r²SCAN predicts that Pt2Ag5Au5 in Pmmm (+1% uniaxial strain along [010]) has a maximum distance from Au to its first-shell neighbors of 2.937 Å and a mean transverse normal strain of -0.397 %.